Computed values

orthorhombic Al6Re (Cmcm) (0.2 at.% excess Re) was studied in RPBE + transition-state theory with r2SCAN vibrations (remark: the same calculation in r2SCAN missed its lab check on diffusion in compounds; a lower path may exist), where its -d ln D/d(1/kBT) at 300 °C, D being the net-transport (not tracer) diffusivity of Re along a equals 2.32 eV, its log10 of the mass-transport (non-tracer) diffusion coefficient of Re along the a axis in cm²/s at 100 °C equals -33.9, its log10 of the mass-transport (non-tracer) diffusion coefficient of Re along the a axis in cm²/s at 300 °C equals -23.0 and its log10 of the mass-transport (non-tracer) diffusion coefficient of Re along the a axis in cm²/s at 400 °C equals -19.9.